At the r2SCAN+rVV10 level, SnGaBa2P in #11 shows an elastic constant (C46) of -2.9 GPa. At the DFT (r2SCAN) level, Ag5MgY2 in #139 shows an elastic constant (C11) of 133 GPa, an elastic constant (C12) of 25.2 GPa, an elastic constant (C13) of 64.0 GPa, an elastic constant (C33) of 115 GPa, an elastic constant (C44) of 30.3 GPa and an elastic constant (C66) of 10.2 GPa. According to DFT (r2SCAN), RhFeAs6 in #12 has an elastic constant (C11) of 216 GPa, an elastic constant (C12) of 53.9 GPa, an elastic constant (C13) of 67.2 GPa, an elastic constant (C22) of 232 GPa, an elastic constant (C23) of 59.9 GPa and an elastic constant (C33) of 229 GPa. According to DFT (r2SCAN), Sr2MgAu4Al3 in P-4m2 has an elastic constant (C11) of 107 GPa, an elastic constant (C12) of 47.9 GPa, an elastic constant (C13) of 67.9 GPa, an elastic constant (C33) of 91.5 GPa, an elastic constant (C44) of 24.8 GPa and an elastic constant (C66) of 19.1 GPa.